MgTi₂O₄ in Fd-3m by r2SCAN → density of states within about 0.4 eV of the Fermi energy 0.591 states/eV per atom
PtAs in P-3m1 by PBEsol → E_f -0.33 eV per atom